The (010) surface of CdS [Pmmn] (12.7 Å film) was studied in HSE, where its theoretical band gap equals 2.48 eV. In experiments on bulk CdS (wurtzite, zincblende), the band gap is 2.42 eV (300 K, direct).
Within HSE, the (1 0 0) BaAl2Ge2 surface [#139] (d_slab = 4.3 Å) is found to have a theoretical band gap of 0.00 eV.